beta-gallium oxide, N–Mg complex ($\mathrm{N_{O}}$–$\mathrm{Mg_{Ga}}$), charge +3, spin 1/2, on the O site with 3 Ga at a mean 1.91 Å and the Ga site with 6 O at a mean 2.00 Å, about C1 symmetry, nucleus: Ga with 3 O at 1.78 to 1.81 Å and 1 N at 2.17 Å, 2.17 Å from the atom with the most spin; HSE06 (remark: the isotropic part lacks core polarization); isotropic ⁶⁹Ga hyperfine coupling a -29.3 MHz; axial ⁶⁹Ga hyperfine coupling b (A∥ = a + 2b) 3.50 MHz
Co (Fm-3m), interstitial He, ferromagnetic, most stable site, He next to 4 Co, He taken from He gas; r2SCAN on rescaled RPBE geometries (remark: not checked against measurements; this functional tends to overestimate metals' moments); solution energy (without zero-point energy) 5.02 eV; solution energy (with zero-point energy from RPBE) 5.11 eV
F-covered AlN(0001) (3 F per 4 topmost Al), surface Al atom (bonded to 3 N, and to S of the adsorbate; 1.7 Å below the adsorbate-free surface's top heavy atom) beside intact adsorbed H2S, surface coverage 1.00 nm⁻²; r2SCAN ΔSCF on r2SCAN+rVV10 geometries (remark: its lab check passed, but had no case like this; the slab has an unscreened polarization field; a bond of the surface opens); final-state (screening) part of the Al 2p3/2 shift (relative to the substrate's own line) 0.06 eV
the aqueous cleavage of the In-As bond of In(OH)2(H2O)-AsH2 (a cluster model of InAs) by acid hydrolysis with H3O⁺, 3 further explicit waters, etchant at 1 mol/L, hydrolysis; r2SCAN-D4/SMD//B3LYP-D4 (remark: this method missed its lab check; the metal has fewer neighbors than in many solids, so may react far more easily than its film; the metal may hold too few waters; ωB97M-V's barriers on metals are below measured ones); log10 of the Eyring rate per bond in s⁻¹ (25 °C, 1 mol/L of etchant) -2.5